DFT results

When the recoil ejection of SiCl(NH2) from the surface of rearranged amorphous Si₃N₄ with NH₂ and NH, then modified by adding 3.4 HCl per nm² (SiCl(NH₂) launched as a whole with 17.62 eV along the outward normal, its Si having 2 bonds to surface N and lying 1.89 Å below the outermost atom, 1.16 nm² surface cell, T = 0 K, single trajectory) is calculated with r2SCAN molecular dynamics (remark: a learned potential made the glass), the peak restoring force on the SiCl(NH₂) group is 8.13 eV/Å, the Δz of SiCl(NH₂) at F_max is 0.850 Å, the angle of departure from the surface normal as the recoiling SiCl(NH₂) comes clear is 13 degrees, the E∥ of SiCl(NH₂) as it clears the surface is 0.17 eV, the rotational and vibrational kinetic energy of SiCl(NH₂) on leaving the surface is 1.78 eV and the Ek(slab) when the SiCl(NH₂) gets clear of the surface is 2.64 eV.